| Formula | Space group | measured | Theory | Result |
|---|---|---|---|---|
| monoclinic Mn2PO3N | Cm | - | r2SCAN+rVV10 | density 3.68 g/cm³; cohesive energy 5.18 eV/atom |
| cubic rubidium silicofluoride | Fm-3m | density = 3.332 g/cm³ | r2SCAN+rVV10 | density 3.64 g/cm³; cohesive energy 4.77 eV/atom |
| monoclinic SbN2S2Cl5 | C2/m | - | r2SCAN+D4 | density 2.22 g/cm³; energy above competing phases 284 meV/atom |
| cubic ordered Hf0.5Ti0.5V2 | F-43m | - | DFT-PBE | density 7.59 g/cm³; energy above competing phases 67 meV/atom; cohesive energy 5.47 eV/atom; states at Fermi level 2.64 per eV per atom |
| NaCrF3 perovskite | P-1 | - | DFT-r2SCAN | density 3.45 g/cm³; energy above competing phases 80 meV/atom; cohesive energy 4.26 eV/atom |
| cubic Ba3PCl3 | Pm-3m | - | r2SCAN+rVV10 | density 3.55 g/cm³; energy above competing phases 62 meV/atom; cohesive energy 4.40 eV/atom |
| tetragonal Nb2FeB2 | P4/mbm | - | DFT-PBE | density 7.66 g/cm³; energy above competing phases 24 meV/atom; cohesive energy 6.92 eV/atom; states at Fermi level 0.43 per eV per atom |
| Gd2AlGe2H | P4/mbm | - | DFT-r2SCAN | density 7.46 g/cm³; cohesive energy 4.24 eV/atom; states at Fermi level 0.302 per eV per atom |